r²SCAN ΔSCF on r²SCAN+rVV10 geometries predicts that an N atom (in C11H24N3Zr, which has no bond to the surface; bonded to H, 2 C and Zr) of reacted ZrCp(NMe2)3 (turned into C11H24N3Zr (with H from the slab, with no bond to the surface)) on Ru(0001) fully covered with fcc-site H (coverage 0.99 × 10¹⁴ cm⁻²) (remark: not checked against measurements; other products may be lower) has an initial-state part of the N 1s shift (relative to N bonded to 2 C and Zr in gaseous ZrCp(NMe2)3, a mean over 3 such atoms, after adding the adsorbate-free surface's work function) of 4.05 eV.